{"formula": "MgThF6", "sg": "Fm-3m", "xc": "PBE0", "calculated band gap [eV]": 9.9}
{"formula": "BaCu2As2", "sg": "I4/mmm", "xc": "DFT (LDA)", "net magnetic moment [μB/atom]": 0.0}